Task: estimate the r2SCAN meta-GGA result for substitutional Cd on the In site in zinc-blende InAs (defect charge of -1) (remark: the host's gap nearly or wholly closes in this functional).
Answer: radial force constant k$_{r}$ between Cd and each of its 4 nearest As neighbours 4.2 eV/Å²